{"formula": "Ac3 N1 Sn1", "sg": "Pm-3m", "xc": "r2SCAN+rVV10", "density of states at the Fermi level with spin-orbit coupling [per eV per atom]": 0.58}
{"formula": "Cr1 Pt2", "sg": "I4/mmm", "xc": "DFT-r2SCAN", "density of states at the Fermi level with spin-orbit coupling [per eV per atom]": 0.63, "E_coh with spin-orbit coupling [eV/atom]": 4.99}